Computed values

compound & case & theory & remark & work function of the adsorbate-covered surface [eV] \\
\hline
0.5 ML O(3-fold hollow)/Mo(110)-(2×1) & intact adsorbed pyridine, adsorbed at a surface density of 0.89 × 10¹⁴ per cm² & r2SCAN on r2SCAN+rVV10 geometries & - & 3.83 \\
bare Ir(111) & reacted H2 (split into 2 × H (on Ir)), coverage 0.98 per nm² & r2SCAN on r2SCAN+rVV10 geometries & other products may be lower & 5.52 \\
Ru(0001)-(2×2) with 0.25 ML of O in hcp sites & intact adsorbed ZrCp(NMe2)3, adsorbed at a surface density of 0.99 × 10¹⁴ per cm² & r2SCAN on r2SCAN+rVV10 geometries & - & 3.78 \\
bare TiN(100) & intact adsorbed ZrCp(NMe2)3, coverage 0.86 per nm² & r2SCAN on r2SCAN+rVV10 geometries & - & 2.47 \\
clean RuAl(110) slab & intact adsorbed aniline, adsorbed at a surface density of 1.00 × 10¹⁴ per cm² & r2SCAN on r2SCAN+rVV10 geometries & - & 3.54 \\
bare Cu(111) & reacted SiCl2 (split into ClSi (on Cu) and Cl (on Cu)), coverage 1.14 per nm² & r2SCAN on r2SCAN+rVV10 geometries & other products may be lower & 4.99 \\
pristine rhodium (111) substrate & reacted NbCl5 (split into Cl4Nb (on Rh) and Cl (on Rh)), adsorbed at a surface density of 1.01 × 10¹⁴ per cm² & r2SCAN on r2SCAN+rVV10 geometries & other products may be lower & 5.34 \\
pristine tungsten (110) substrate & reacted ClF3 (split into Cl (on W) and 3 × F (on W)), adsorbed at a surface density of 0.88 × 10¹⁴ per cm² & r2SCAN on r2SCAN+rVV10 geometries & other products may be lower & 4.76 \\